| formula | space group | case | functional | remark | result |
|---|---|---|---|---|---|
| CaIrGaAl | R3m | - | vdW-DF-cx | - | density of states within about 0.2 eV of the Fermi level 0.384 states/eV per atom; mean Fermi velocity 5.559 10⁵ m/s |
| (11-20) BaPPd surface | P-6m2, hexagonal | t_film = 6.2 Å | r2SCAN+SOC | doubtful: it includes the strain energy of another functional's geometry | surface energy 0.88 J/m2 |
| Se2TeZn3 | P3m1, trigonal | Bi replacing Se (Bi_Se) (site 1 of 4), substitution level 1/16 | GGA-PBEsol | doubtful | net spin moment of the cell 0.362 μB; largest spin moment on one atom 0.068 μB |
| Nb6S8Sn | P-3, trigonal | Se replacing S (Se_S) (4-fold site), substitution level 1/24 | N12 | - | density of states within about 0.4 eV of the Fermi level 0.341 states/eV per atom |
| Pd12Sc3Sn | P4/mmm, tetragonal | neutral Pd-site vacancy (V_Pd) (site 5 of 5), 32 atoms per supercell, pure elements as reference | GGA-PBEsol | - | defect formation energy 1.55 eV |
| 1T-PtTe2 | - | Ca replacing Pt (Ca_Pt), substitution level 1/18 | r²SCAN | - | lattice constant a 4.051 Å; lattice constant c 5.665 Å; mean distance from the doped site to its 6 nearest neighbours 3.039 Å; change in volume per atom 3.782 % |
| Al4GaN2P3 | I-4m2, tetragonal | - | CAM-B3LYP | - | calculated widest gap near the Fermi level 3.420 eV; calculated gap between filled and empty levels 3.420 eV |
| Ag2La3Pt7 | C2/m, monoclinic | - | r²SCAN | - | lattice constant a 9.568 Å; lattice constant b 5.525 Å; lattice constant c 9.509 Å |
| YScInN3 | Pmmn | Sn substituting for In, 1 in 8 | r²SCAN | - | lattice constant a 3.306 Å; lattice constant b 4.730 Å; lattice constant c 9.883 Å; mean distance from the doped site to its 6 nearest neighbours 2.285 Å; change in volume per atom -0.195 % |
| (11-20) AlInPSb surface | P3m1, trigonal | t_film = 8.5 Å | HISS | - | calculated smallest direct gap 2.037 eV |
| (010) AgCrSrTe3 surface | P21/m, monoclinic | t_film = 4.2 Å | LDA | - | net moment 0.50 μB/atom |
| Al2GaP3 | P63mc, hexagonal | neutral Ga-site vacancy (V_Ga), simulation box of 36 atoms | WC | - | net spin moment of the cell 1.089 μB; largest spin moment on one atom 0.211 μB |
| As2CdSn | P-4m2, tetragonal | - | optB86b-vdW | - | calculated gap between filled and empty levels 0.000 eV |
| Co4Ni4Pt | I4/mmm, tetragonal | - | r2SCAN+rVV10 | - | density of states within about 0.2 eV of the Fermi level 0.838 states/eV per atom; spin polarisation near the Fermi level -66.11 %; largest spin moment on one atom 2.017 μB |
| S4V3 | P63/m, hexagonal | Te replacing S (Te_S) (4-fold site), substitution level 1/16 | HSE | doubtful: it includes the strain energy of another functional's geometry | substitution energy 1.47 eV |
| Zr2TiS3Se3 | - | Sc substituting for Zr (next to 3 S and 3 Se) in a sheet, 1 in 6 | r²SCAN | doubtful | work function 6.47 eV |